Calculated properties

reaction CH2CHC(a) → CHCHC(a) + H(a) on Al-terminated γ-TiAl(110) / harmonic transition-state theory on optB88-vdW//rev-vdW-DF2 (remark: the same calculation in rev-vdW-DF2 missed its lab check on barriers) / log10 of the forward rate constant in s⁻¹ (200 °C): 6.1 / log10 of the forward rate constant in s⁻¹ (300 °C): 7.2 / log10 of the forward rate constant in s⁻¹ (400 °C): 8.0 / log10 of the backward rate constant in s⁻¹ (300 °C, per site at unit coverages): 3.5
*CHC(O)CC(C)O + *O → *CC(O)CC(C)O + *OH on Mo(321) / harmonic transition-state theory on optB88-vdW//rev-vdW-DF2 (remark: the same calculation in rev-vdW-DF2 missed its lab check on barriers) / log10 of the forward rate constant in s⁻¹ (200 °C, per site at unit coverages): -3.6 / log10 of the forward rate constant in s⁻¹ (300 °C, per site at unit coverages): -0.6 / log10 of the forward rate constant in s⁻¹ (400 °C, per site at unit coverages): 1.5 / log10 of the backward rate constant in s⁻¹ (300 °C, per site at unit coverages): 6.3